Calculated properties

According to rev-vdW-DF2, a 3-atom Mn cluster on bare Si(100), with buckled dimers (p(2×2)) (lowest form found, unreacted with the surface) (remark: the same calculation in r2SCAN+rVV10 missed its lab check; may include a change of the surface itself; an atom lies within the surface; includes a change of depth between the clusters; the intact adatom is only metastable; the flat form isn't level) has an energy cost of splitting off one atom as an isolated adatom of 0.20 eV.